Formula & Symmetry & Case & Functional & Remark & Result \\
\hline
amorphous Al$_{2}$O$_{3}$ surface with an OH density of 7.2 nm⁻² & - & bis(tert-butylimido)bis(dimethylamido)molybdenum adsorbed on a full inhibitor layer of butylphosphonic acid (bound by BuPO3H2 + OH* → PC4H10O3* + H2O; 5.4 per nm²), less one molecule per cell,, surface cell area 1.11 nm², p = 10 Pa & transition-state theory on optB88-vdW//r²SCAN+rVV10 & not checked against measurements; crowded by its periodic images; one patch of a glass that a learned potential made; the reference layer relaxed to a lower form; the slab has a lower form; with estimated vibrations & lg θ$_{eq}$ for molecular adsorption at 250 °C, with no reactions considered -4.4 \\
amorphous In-Ga-Zn oxide (In:Ga:Zn = 2:1:3) & - & O atom (bonded to 1 In and 3 Zn; 3.35 Å from the defect) at an O vacancy holding one H (charge -1; as H on metal; the missing O was bonded to 1 In, 2 Ga and 1 Zn; nearest metals Ga at 1.3 Å, In at 1.7 Å, Zn at 2.7 Å, Ga at 3.1 Å and Zn at 3.3 Å) & LAK on r²SCAN geometries & such values missed their lab check; a learned potential made the glass; metals trap two of the electrons, and in HSE06 such forms are almost never as stable as charge +1 & C_Q (e²qQ/h) of ¹⁷O -3.13 MHz \\
Ge-H scission by OH⁻ (aq., GeH$_{2}$(SiH$_{3}$)-H cluster for SiGe) & - & 3 additional explicit water molecules, 1 M etchant, direct pathway without adduct formation & ωB97M-V/C-PCM//B3LYP-D4 & this method missed its lab check; ωB97M-V's barriers for Ge and SiGe are far above those from measured etch rates & Gibbs energy of activation at 25 °C taken as the largest increase from the reactants or any preceding minimum 121.9 kJ/mol; decadic logarithm of the Eyring–Polanyi rate per bond in s⁻¹ at 25 °C with etchant at 1 mol dm⁻³ -8.6 \\
β-Si$_{3}$N$_{4}$(0001) (6.0 NH$_{2}$/nm², 6.0 NH/nm²) & - & surface N atom (bonded to 2 H and Si, and to Si of the adsorbate; donating an H bond to N; level with the adsorbate-free surface's top heavy atom) beside intact adsorbed SiF2, areal coverage of 0.67 per square nanometer & HSE06 ΔSCF on r²SCAN+rVV10 geometries & its lab check passed, but had no case like this; at best metastable, as a reacted form is lower & BE(N 1s) relative to E$_{vac}$ of the surface prior to adsorption (single-line experimental calibration) 403.04 eV; ΔBE(N 1s) vs. the substrate peak 2.60 eV \\
otherwise bare GaN(10$\bar{1}$0) & - & reaction Ga(CH3)2* + H* → GaCH3* + CH4(g) (elimination from an adsorbed fragment; the group's CH3 leaves with the other site's H) at two bonded surface atoms (Ga-H and N-Ga(CH3)2), surface supercell of 1.32 nm² & transition-state theory on HSE06-D3(BJ)//r²SCAN+rVV10 & not checked against measurements & log10 of the rate coefficient for crossing the barrier, in s⁻¹, at 700 °C 1.4; log10 of the rate coefficient for crossing the barrier, in s⁻¹, at 900 °C 3.5; log10 of the rate coefficient for crossing the barrier, in s⁻¹, at 1100 °C 5.0 \\
free-standing (0001) film of 4 cation layers cut from hexagonal (P-3m1) La2O3 & - & orientation given in the axes of a 3.9 × 3.9 × 6.1 Å cell, both faces clean & one-shot HSE06 on r²SCAN+rVV10 orbitals and geometries & not checked against measurements & surface energy σ (mean of both faces) 0.7 J/m²; energy relative to the bulk hexagonal (P-3m1) phase 301.1 meV per cation \\
hafnium zirconium oxide (HfZrO$_{4}$) & Pc, monoclinic & N at an interstitial site, polar orthorhombic phase, Hf and Zr in alternate (001) planes, charge -2, spin 1/2, about C1 symmetry, nucleus: Hf with 8 O at 2.06 to 2.34 Å, 4.07 Å from the atom with the most spin & DFT-HSE06 & this charge is never the stable one & net spin within the atom's Voronoi cell 0.020 electrons; local s-channel spin population (PAW-sphere projection) 0.001 electrons; p contribution to the site's PAW-sphere spin magnetisation 0.002 electrons; N$_{d}$↑ − N$_{d}$↓ in the atom's PAW sphere 0.020 electrons \\
Si(100)-(2×1), with one OH and one H on each dimer, and every OH on the same side of the row & - & band of the bend of SiH bonded to three Si (2 modes per cell) at the reacting site before the step O-H* + HfCl4 → O-HfCl3* + HCl, 1.2 nm² cell & DFT-PBEsol & not checked against measurements; rough, from few k-points & IR intensity per cell summed over both in-plane directions 540 km/mol \\